First-principles data

At the PBEsol ΔSCF on r2SCAN+rVV10 geometries level, an Al atom (bonded to Cl, and to O of the surface) of intact adsorbed AlCl on surface-hydroxylated (0001) α-Al2O3 (areal density of bridging OH = 15.3 nm⁻²) (adsorbed at an areal density of 0.73/nm²) (remark: its lab check passed, but had no case like this; partly dissociated, with a bond stretched by over 18%; its calibration, in a metal, may not carry over) shows a core-level Al 2p3/2 binding energy (from the vacuum level of the adsorbate-free surface, calibrated to one measured line) of 77.53 eV.